Calculated properties

With HSE06, we obtain for MgIn2P12N22 [C2/m] a theoretical least direct gap of 4.38 eV, a density of 3.53 g/cm³ and an energy above competing phases of 6 meV/atom.
With HSE06, we obtain for trigonal InMoS3 [No. 149] a theoretical least direct gap of 1.67 eV.
Calculations on triclinic BaGa3AlThN6 [No. 1] with HSE06 yield a theoretical least direct gap of 3.40 eV.
With HSEsol, we obtain for InAlTe2 [P63mc] a theoretical least direct gap of 1.70 eV, a density of 4.94 g/cm³ and an energy above competing phases of 24 meV/atom.
With HSE06, we obtain for rhombohedral Co3IrGe3Sb6Te3 [No. 148] a theoretical least direct gap of 0.83 eV.
With r2SCAN, we obtain for Ba3Pb4Zr2O7S4 [I4/mmm] a theoretical least direct gap of 1.30 eV.
With r2SCAN+U, we obtain for rhombohedral nickelic oxide (Ni2O3) [No. 148] a theoretical least direct gap of 0.73 eV.
With HSE06, we obtain for tetragonal AgCuCdSiSe4 [No. 82] a theoretical least direct gap of 1.41 eV, a theoretical band gap with spin-orbit coupling of 1.33 eV, a density of 5.38 g/cm³ and an energy above competing phases of 11 meV/atom.
With r2SCANh, we obtain for monoclinic Mg2CdV2O8 [No. 14] a theoretical least direct gap of 4.07 eV, a density of 3.90 g/cm³ and an energy above competing phases of 55 meV/atom.
Calculations on Cs2RbBiTe3 [Pnma] with HSE06 yield a theoretical least direct gap of 1.80 eV and a theoretical band gap with spin-orbit coupling of 1.20 eV.
Calculations on ZnSi7P2 [I-4m2] with HSE06 yield a theoretical least direct gap of 0.83 eV, a density of 2.72 g/cm³ and an energy above competing phases of 37 meV/atom.
Calculations on rhombohedral Mg3Cd5Se16 [No. 148] with HSE06 yield a theoretical least direct gap of 2.13 eV.
Calculations on TeSeO4 [P42/n] with HSE06+D3 yield a theoretical least direct gap of 4.03 eV, a density of 4.99 g/cm³ and an energy above competing phases of 21 meV/atom. In the lab, TeSeO4 (Cc) shows a density of 4.927 g/cm³ (X-ray diffraction).
Calculations on tetragonal sodium sulfhydrate (NaSH) [No. 129] with HSE06 yield a theoretical least direct gap of 3.73 eV.
With HSE06, we obtain for cubic NaLiTlBi [No. 216] a theoretical least direct gap of 0.26 eV.
With HSE06, we obtain for orthorhombic monocalcium gallate (CaGa2O4) [No. 62] a theoretical least direct gap of 4.65 eV.
Calculations on rhombohedral AgBiTi2O6 [No. 146] with HSE06 yield a theoretical least direct gap of 3.92 eV, a theoretical band gap with spin-orbit coupling of 3.51 eV, a density of 7.07 g/cm³ and an energy above competing phases of 62 meV/atom.
With HSE06, we obtain for triclinic Cu2Ti3Nb2O12 [No. 2] a theoretical least direct gap of 1.79 eV, a density of 4.62 g/cm³ and an energy above competing phases of 45 meV/atom.
Calculations on orthorhombic DyLuS3 [No. 62] (no spin) with r2SCANh (remark: 4f levels left out) yield a theoretical least direct gap of 3.46 eV.
Calculations on monoclinic CuGe2P3 [No. 9] with HSE06 yield a theoretical least direct gap of 1.13 eV. Measurements on CuGe2P3 (E1, F-43m) find an optical gap of 0.9 eV (powder, 300 K, diffuse reflection).
With HSE06, we obtain for ScSbTe3 [R3m] a theoretical least direct gap of 1.01 eV.
With HSE06, we obtain for trigonal Co4Cr2O9 [No. 165] a theoretical least direct gap of 3.68 eV.
With HSE06, we obtain for rhombohedral SrSnSe2 [No. 166] a theoretical least direct gap of 1.61 eV and a theoretical band gap with spin-orbit coupling of 1.55 eV.
Calculations on monoclinic Mg2Si5N8 [No. 9] with HSE06 yield a theoretical least direct gap of 4.78 eV.
With HSE06, we obtain for cubic K2NaSb [No. 216] a theoretical least direct gap of 1.44 eV.
With HSE06, we obtain for orthorhombic oxygen difluoride (OF2) [No. 44] a theoretical least direct gap of 5.03 eV.
Calculations on monoclinic Zn2BiSb3 [No. 14] with HSE06 yield a theoretical least direct gap of 0.59 eV.
Calculations on HgCd3Se4 [P-43m] with HSE06 yield a theoretical least direct gap of 1.06 eV.
With r2SCANh, we obtain for rhombohedral PbBiCuSnSe4 [No. 160] a theoretical least direct gap of 0.51 eV, a density of 7.20 g/cm³ and an energy above competing phases of 37 meV/atom.
With HSE06, we obtain for monoclinic HfTi2O6 [No. 14] (no spin) a theoretical least direct gap of 4.21 eV and a density of 6.61 g/cm³.
With HSE06, we obtain for CsCl-type CsF [Pm-3m] a theoretical least direct gap of 8.01 eV.
Calculations on triclinic KLaCu2B2S6 [No. 1] with HSE06 yield a theoretical least direct gap of 3.07 eV, a theoretical band gap with spin-orbit coupling of 2.97 eV, a density of 3.19 g/cm³ and an energy above competing phases of 31 meV/atom.